Computed values

ThTi2O6 (C2/c) was studied in r²SCAN, where its effective mass m_n* for electrons 17° away from the c axis equals 2.8 m₀, its effective electron mass at 17° to the a* axis equals 8.2 m₀ and its m_e* along b equals 9.1 m₀.
Within r2SCAN+rVV10, KNpPuCl6 (P-31c) is found to have an in-plane electron effective mass m*_ab of 14 m₀.
C16H24O6 (P-1) was studied in r2SCAN+rVV10, where its electron effective mass at 14° from the b axis equals 1.8 m₀ and its effective electron mass at 21° to the a* axis equals 4.7 m₀.
Within r2SCAN+rVV10, Ta3SBr7 (Cm) is found to have a m_e* at 3° from the ab-plane normal of 1.6 m₀, a m_e* along b of 3.5 m₀ and a m_e* (3° from [100]) of 10 m₀.
NaLi2MnH6 (R3) was studied in r²SCAN, where its in-plane electron effective mass m*_ab equals 1.6 m₀ and its electron mass parallel to the c-axis equals 6.6 m₀.
SrLaAuTe2S (Cmcm) was studied in r2SCAN+rVV10, where its a-axis electron effective mass equals 0.28 m₀, its electron mass parallel to the c-axis equals 0.53 m₀ and its m_e* along b equals 0.66 m₀.
C10H16Cu3N10Zn (P-1) was studied in r2SCAN+rVV10, where its electron effective mass at 14° from the b axis equals 28 m₀.
Within r2SCAN+rVV10, BaAgTeCl (P4/nmm) is found to have an in-plane electron effective mass m*_ab of 0.27 m₀ and an electron mass parallel to the c-axis of 0.90 m₀.
SrLaCuAlO5 (Pbcm) was studied in r²SCAN, where its electron mass parallel to the c-axis equals 0.77 m₀ and its m_e* along b equals 0.79 m₀.
Within r2SCAN+rVV10, ordered Rb1.5Li0.5PaTe3 (C2/m) is found to have a m_e* (2° from [100]) of 16 m₀, a m_e* along b of 20 m₀ and a m_e* at 2° from the ab-plane normal of 25 m₀.
ScAlSe3 (Pnma) was studied in r2SCAN+rVV10, where its m_e* along b equals 1.1 m₀, its a-axis electron effective mass equals 2.0 m₀ and its electron mass parallel to the c-axis equals 3.5 m₀.
Within r2SCAN+rVV10, BaMnSnS4 (Fdd2) is found to have an electron mass parallel to the c-axis of 2.8 m₀, a m_e* along b of 6.2 m₀ and an a-axis electron effective mass of 7.4 m₀.
Cs2LiAlCl6 (P-3m1) was studied in r2SCAN+rVV10, where its in-plane electron effective mass m*_ab equals 0.57 m₀ and its electron mass parallel to the c-axis equals 1.1 m₀.
Within r²SCAN, Li3Cr2TiS6 (C2/m) is found to have an effective mass m_n* for electrons 23° away from [101] of 1.3 m₀, a m_e* along b of 1.4 m₀ and an effective mass m_n* for electrons 18° away from [10−1] of 3.5 m₀.
Within r²SCAN, RbCuC2 (P4_2/mmc) is found to have an in-plane electron effective mass m*_ab of 0.45 m₀ and an electron mass parallel to the c-axis of 0.46 m₀.
Within r²SCAN, KYb(SO4)2 (P-1) is found to have a m_e* (11° from [100]) of 21 m₀.
Within r²SCAN, strontium hafnate (Imma) is found to have an a-axis electron effective mass of 0.42 m₀, an electron mass parallel to the c-axis of 0.48 m₀ and a m_e* along b of 2.3 m₀.
AcScMoO6 (P312) was studied in r²SCAN, where its in-plane electron effective mass m*_ab equals 3.6 m₀ and its electron mass parallel to the c-axis equals 1.8 m₀.
MnPdS4 (Imma) was studied in r²SCAN, where its electron mass parallel to the c-axis equals 0.46 m₀, its m_e* along b equals 0.47 m₀ and its a-axis electron effective mass equals 0.57 m₀.
Within r2SCAN+rVV10, InGeSe (R-3m) is found to have an in-plane electron effective mass m*_ab of 0.075 m₀ and an electron mass parallel to the c-axis of 0.060 m₀.
Within r²SCAN, FrAg3F6 (P1) is found to have an effective electron mass m*_e (∥ [101]) of 0.32 m₀, an effective mass m_n* for electrons 15° away from [10−1] of 7.6 m₀ and an effective mass of electrons (15° from the normal to the a–c plane) of 9.1 m₀.
BaP2TeS8 (R-3) was studied in r²SCAN, where its in-plane electron effective mass m*_ab equals 0.88 m₀ and its electron mass parallel to the c-axis equals 2.4 m₀.
KCaBr2Cl (Cmcm) was studied in r2SCAN+rVV10, where its a-axis electron effective mass equals 0.44 m₀, its m_e* along b equals 0.92 m₀ and its electron mass parallel to the c-axis equals 1.8 m₀.
HoHS (P-6m2) was studied in r²SCAN, where its in-plane electron effective mass m*_ab equals 0.25 m₀ and its electron mass parallel to the c-axis equals 0.53 m₀.